amorphous InGaZnO4 cooled from the melt at 3 K/ps, In atom (with a share of the trapped electrons; neighbours O at 2.18, 2.19, 2.30, 2.30 and 2.32 Å; nearest metal Ga at 3.15 Å; 3.68 Å from the defect) at interstitial H (charge -1; as a hydroxyl; nearest metals Ga at 2.4 Å, In at 2.5 Å, In at 2.8 Å, In at 3.2 Å and Zn at 3.3 Å); HSE06 on r²SCAN geometries (remark: such values missed their lab check, which had only other elements; a learned potential made the glass; it may ionize in a larger cell; metals trap two of the electrons, and in HSE06 such forms are almost never as stable as charge +1; includes a lasting rearrangement of the glass); C_Q (e²qQ/h) of ¹¹⁵In 112 MHz; EFG tensor asymmetry 0.25
cubic diamond (carbon), substitutional O atom, each chemical potential set to the energy per atom of the pure element; HSE06 hybrid DFT (remark: not checked against measurements); formation energy (charge -2, Fermi level at VBM) 14.59 eV
H at the Σ5 (001) twist boundary in body-centred cubic Mo, solute coverage of one atom per 0.99 nm²; RPBE (remark: only its sign in r2SCAN was checked against measurements); solute-induced change in the work of separation per solute atom in the Rice-Wang model, lowest-energy site on either fracture surface (negative = embrittling) -0.49 eV
neutral B atom interacting with a neutral N atom in vacuum, lowest electronic state found, head-on collision, vs. center-of-mass energy; scalar-relativistic CCSD(T) (remark: not checked against measurements; less sure, as one determinant describes the pair poorly); r_min at 1000 eV 0.189 Å
reaction AlH2(Cp)* → AlH(Cp)* + H* on Al/Ni-terminated NiAl(110); harmonic transition-state theory on r²SCAN+rVV10//rev-vdW-DF2 (remark: the same calculation in rev-vdW-DF2 missed its lab check on barriers; no saddle, as the path falls straight to the products); log₁₀ of the forward rate constant k_f (s⁻¹) at 200 °C 11.1; log₁₀ of the forward rate constant k_f (s⁻¹) at 300 °C 11.2; log₁₀ of the forward rate constant k_f (s⁻¹) at 400 °C 11.3; log10 k_b (s⁻¹ per site, unit coverages) at 300 °C 10.5; log10 of the fraction of gas-phase collisions with the surface that lead to reaction at 300 °C 0.0
O vacancy near the amorphous Al2O3/amorphous InGa3Zn2O8 interface, 6.7 Å into the amorphous InGa3Zn2O8 from interface 2, total charge +1, reaction: H in the O vacancy → the vacancy + H on a nearby anion; r²SCAN + transition-state theory with a kT/h prefactor (remark: one path at one site in one model; an end point may not be fully relaxed; more than one step, with one saddle converged; not checked against measurements); log10 k_f (k_f in s⁻¹, ZPE-corrected) at 125 °C -2.2; log10 k_f (k_f in s⁻¹, ZPE-corrected) at 400 °C 4.2
gaseous InCl2I, name: dichloroiodoindium; r²SCAN-D4//ωB97X-D3(BJ) (remark: not checked against measurements); vertical ionization energy 10.00 eV; adiabatic IE 9.68 eV; electron affinity E(optimized neutral) − E(optimized anion) 2.53 eV
quartz (silica) (P3221), O interstitial, N↑ − N↓ equivalent to 1 μB at q = +1 and 0 μB at q = 0, higher-lying local minimum at q = +1; HSE06 + one-dimensional multiphonon theory (remark: from an extrapolated curve; such values missed their lab check badly, and real capture can be far faster); σ_p (direct multiphonon, 300 K, q = 0) 2.1e-16 cm²; σ_p (direct multiphonon, 150 K, q = 0) 2.5e-16 cm²; σ_p (direct multiphonon, 450 K, q = 0) 1.9e-16 cm²; hole trapping coefficient at 300 K via direct multiphonon emission, trap charge state 0 prior to capture 1.2e-09 cm³/s; thermal activation energy of σ_p near 300 K, hole capture by the defect in charge state 0 0.00 eV
amorphous HfO2 with 6.7 OH per nm², reaction O-H* + Ru(EtCp)2 → O-Ru(EtCp)* + EtCpH (Ru(EtCp)2 = bis(ethylcyclopentadienyl)ruthenium) at a full inhibitor layer of ethanol (bound by EtOH + OH* → C2H5O* + H2O; 5.9 per nm²), less one molecule per cell,, 1.19 nm² cell; r²SCAN+rVV10 (remark: not checked against measurements; an unconfirmed saddle; one patch of a glass that a learned potential made); apparent barrier (transition state vs. separated reactants) 1.84 eV; transition-state energy relative to the adsorbed state 2.74 eV; change in transition-state energy due to the inhibitor (inhibited − uninhibited, most favorable site on each) 1.17 eV
polar o-Hf0.5Zr0.5O2 with 18.8% of the cations replaced by Bi and 4.69% of the O sites left vacant as compensation, fully relaxed, one Hf13Zr13Bi6O61 special quasirandom structure (SQS), single-domain, x_1 along the long axis and x_3 along P, with P referenced to fluorite; HSE06 hybrid DFT (remark: not checked against measurements); second-order elastic constant C44 63 GPa; second-order elastic constant C55 59 GPa; second-order elastic constant C66 66 GPa
clean (111) facet of Cu, reaction SiMe3(OMe) → C4H11OSi* + H* (by C-H scission; SiMe3(OMe) = methoxytrimethylsilane), 0.88 nm² of surface per supercell; RPBE//r²SCAN+rVV10 (remark: not checked against measurements); reaction energy with the products still adsorbed, referenced to the separated reactants 1.60 eV
reaction Mo((CH3)3CN)2(N(CH3)2)2(NH3)* → Mo((CH3)3CN)2(N(CH3)2)2* + NH3* on Mo/N-terminated β-Mo2N(001); optB88-vdW//rev-vdW-DF2 (remark: the same calculation in rev-vdW-DF2 missed its lab check; the program warned about an electronic state); E_TS − E_IS, with the adsorbed reactant as initial state 0.45 eV
CH3N(CH)CH3 adsorbed on CoAl(110) exposing both Al and Co atoms; RPBE//rev-vdW-DF2 (remark: the same calculation in rev-vdW-DF2 missed its lab check; some starts fell apart, so it may be short-lived); formation energy relative to CH4(g), NH3(g) and H2(g) 3.90 eV
indium arsenide (F-43m), Fe_In at the (110) APB, translated along the interface relative to the ideal geometry, total charge 0; r2SCAN meta-GGA; net atomic charge of Fe from Bader analysis, site nearest the fault plane 0.68 e; nearest-neighbour distance of Fe at the site closest to the fault plane 2.423 Å; Bader charge of Fe far from the fault 0.86 e; shortest bond length of Fe in the bulk-like region away from the fault 2.461 Å; relaxation volume far from the fault -14.2 Å^3
oxidative addition reaction Pt(CH2CHCH2)2 + Si2H6 → Pt(CH2CHCH2)2(SiH3)2 in the gas phase; ωB97M-V//ωB97X-D3(BJ) (remark: this method missed its lab check on activation energies); Δ‡H at 298 K (singlet PES, referenced to separated reactants) 39.8 kJ mol⁻¹
isolated Co⁰–Co⁰ atom pair, lowest potential curve found, separated-atom asymptote set to zero; scalar-relativistic CCSD(T) (remark: not checked against measurements); interatomic potential at 0.25 Å 7822.6 eV; interatomic potential at 0.3 Å 5052.1 eV; interatomic potential at 0.35 Å 3442.7 eV; interatomic potential at 0.4 Å 2423.1 eV; interatomic potential at 0.45 Å 1658.8 eV; interatomic potential at 0.5 Å 1153.2 eV
substitutional Ni on Si sites at the (011) twin boundary in C54 TiSi2, solute coverage 0.88 nm⁻², axes a < b < c; DFT (PBEsol) (remark: not checked against measurements); segregation energy at the most favourable site relative to the corresponding bulk TiSi2 site, negative if bound -0.53 eV
solid In(C6H13O)3(C7H10N2) (C6H13O has SMILES CCC(C)([O-])CC, C7H10N2 has SMILES CN(C)c1ccncc1), molecular crystal, SG P21/c, 4 f.u./primitive cell; rev-vdW-DF2 (remark: this method missed its lab check on differences between like compounds; this functional's sublimation energies depend on the pseudopotentials); vibrationless sublimation energy Δ_subE at 0 K 202.2 kJ mol⁻¹; sublimation enthalpy at 298 K, estimated as the static lattice energy magnitude minus 2RT 197.2 kJ mol⁻¹; E_coh (relative to isolated molecules at the in-crystal geometry) 216.1 kJ mol⁻¹; ΔE_intra (crystal conformation → relaxed gas-phase conformation) -14.0 kJ mol⁻¹
monoclinic ZrO2(-111), hydroxylated (4.5 bridging OH per nm²), dimethylbis(methylcyclopentadienyl)hafnium adsorbed, 1.33 nm² of surface per supercell; transition-state theory on r²SCAN+rVV10 (remark: not checked against measurements); Arrhenius desorption activation energy of the intact molecule at 250 °C 1.01 eV; log10 A (s⁻¹), molecular desorption, 250 °C 17.9; 150 °C rate constant for desorption as the intact molecule, as log10(k/s⁻¹) 5.8; 250 °C rate constant for desorption as the intact molecule, as log10(k/s⁻¹) 8.1; 350 °C rate constant for desorption as the intact molecule, as log10(k/s⁻¹) 9.7; 450 °C rate constant for desorption as the intact molecule, as log10(k/s⁻¹) 10.8
gaseous RuCl3(NH2)⁻, quartet, anion of: amidotrichlororuthenium; ωB97X-D3(BJ) (remark: a ground state's spin is unsure); zero-point vibrational energy 0.776 eV; lowest harmonic vibrational wavenumber 55 1/cm; highest harmonic frequency 3705 1/cm
F atom transfer from adsorbed SiFCH3 to the Si-terminated (112) surface of tetragonal WSi2, leaving SiCH3*; harmonic transition-state theory on RPBE//rev-vdW-DF2 (remark: the surface itself rearranges; a lower minimum than the products' lies just after the saddle); log10 k_b (s⁻¹ per site, unit coverages) at 300 °C 3.3
hafnium (P63/mmc), Cu interstitial migration; RPBE on r²SCAN geometries (remark: not checked against measurements; a lower path may be missing); solution energy at the highest saddle point, relative to bulk Cu 2.62 eV
HfSiO4 (I41/amd), N on O's site next to a vacancy of O, charge -1, atom: Hf with 1 N at 2.11 Å and 6 O at 2.14 to 2.29 Å, 2.1 Å from the defect; r²SCAN ΔSCF (remark: such values missed their lab check, which had only other elements; the frozen core may make Hf's shifts 10 to 20% too large); Hf 4f core-level shift relative to the perfect crystal -0.98 eV; initial-state component of the hafnium 4f XPS chemical shift, referenced to the defect-free host -0.64 eV; core-hole screening component of the hafnium 4f XPS chemical shift vs. the defect-free crystal -0.34 eV
rearranged form of amorphous Si3N4 with NH2 and NH, one impact of a neutral 15 eV Ar atom, incident along the normal, aimed at a point 0.1 Å from the highest Si atom, on a line that passes 0.60 Å from H 0.7 Å above the top and 0.66 Å from N at the top, slab at 0 K, depths below the host's highest atom, negative above it; r²SCAN molecular dynamics (remark: the total energy wasn't well conserved; one trajectory, not a mean; a learned potential made the glass); E_k(slab) after 51.3 fs 6.62 eV; E_k(slab) after 76 fs 4.42 eV; E_k(slab) after 111.7 fs 5.75 eV; E_k(slab) after 134.9 fs 6.15 eV; E_k(slab) after 170.3 fs 5.05 eV; E_k(slab) after 186.9 fs 4.41 eV